Calculated properties

According to rVV10, a neutral Se vacancy (site 1 of 4) in InGa3Se4 (Pmm2) (32-atom cell, from the pure elements) has a formation energy E_f of 2.71 eV. According to r2SCAN, neutral V(Si) (site 3 of 4) in Ti3Mo2Si3 (Amm2, No. 38) (supercell size: 32 atoms, reference: pure elements) has a formation energy E_f of 3.64 eV. According to PBEsol, neutral V(N) (3-fold site) in Hf3N2O3 (Cmc21, No. 36) (supercell size: 32 atoms, reference: pure elements) has a formation energy E_f of 4.65 eV. According to rMS-RPBEl, neutral V(As) (site 4 of 4) in In2Al5As4Sb3 (Cm, No. 8) (supercell size: 42 atoms, reference: pure elements) (remark: doubtful: it includes the strain energy of another functional's geometry) has a formation energy E_f of 3.68 eV. At the PET-OMAD-S (machine-learned potential) level, neutral N(i) in Li2IrSi3 (P63/mmc, No. 194) (supercell size: 36 atoms, reference: pure elements) shows a formation energy E_f of 0.13 eV. According to MACE-MPA-0 (machine-learned potential), a neutral Ga-on-Al antisite in Ba2GaAl (R3m) (28-atom cell, from the pure elements) has a formation energy E_f of -0.37 eV. At the optB86b-vdW level, neutral Y(i) in Y8InSn5 (I-4, No. 82) (supercell size: 28 atoms, reference: pure elements) (remark: doubtful: it includes the strain energy of another functional's geometry) shows a formation energy E_f of 2.15 eV. According to BEEF-vdW, neutral Te(i) in titanium(II) telluride (I41md, No. 109) (supercell size: 36 atoms, chemical potential limit: Te-rich) has a formation energy E_f of 5.18 eV.